1. Hf diffusion along the Σ5 (210)[001] symmetric tilt grain boundary in fcc Rh: DFT (r2SCAN) (remark: this method missed its lab check) migration barrier of the pair of substitutional Hf and a vacancy on Rh sites (along [1-20]) 2.15 eV, migration barrier of the Hf interstitial or interstitialcy (along [001]) 1.67 eV